- substitutional Al on the Ga site plus added F near the a-SiO$_2$/a-InGaZnO$_4$ heterointerface (interface model 2), 4.1 Å into the a-InGaZnO$_4$ from interface 1: HSE06 hybrid DFT (remark: one site in one model; shallow levels aren't counted; includes a wider rearrangement of the stack) thermodynamically stable charge state with E$_F$ at the valence band maximum of amorphous InGaZnO$_4$ 1 e, q(E$_F$ = E$_{CBM}$), a-InGaZnO$_4$ -1 e
- defect complex of Mg_Ga and H near the interface of amorphous Al$_2$O$_3$ on amorphous InGaZnO$_4$, 2.3 Å into the a-InGaZnO$_4$ from interface 1: HSE06 hybrid DFT (remark: one site in one model; shallow levels aren't counted; includes a wider rearrangement of the stack) thermodynamically stable charge state with E$_F$ at the valence band maximum of amorphous InGaZnO$_4$ 2 e, q(E$_F$ = E$_{CBM}$), a-InGaZnO$_4$ 0.00 e